crystal; symmetry; case; method; distance from the P atom to its nearest neighbour, Hf (charge -3) [Å]; displacement of the P atom from the lattice site (charge -3) [Å]
ordered Hf₀.₅Zr₀.₅O₂; P1̄; P on the O site, an ordered alloy, on the 2i site with 1 Hf + 2 Zr + 1 O neighbours at a mean 2.20 Å; DD-RSH-CAM; 2.40; 1.30